Simulation summary

1. auricupride (AuCu3): HISS (remark: without LO-TO splitting) highest zone-center phonon 207 cm⁻¹
2. CaCuF6 (R-3), -0.8% biaxial strain in the (0001) plane: SevenNet-l3i5 (machine-learned potential) energy relative to the unstrained cell 0.092 meV/atom, mean in-plane stress, positive in tension -0.131 GPa
3. AlO4P (F-43m, no. 216), on the lattice of AlVO4: PBEsol (remark: without LO-TO splitting) highest zone-center phonon 938 cm⁻¹
4. Au2PSe4 (I-42m, no. 121): PBEsol calculated band gap 0.00 eV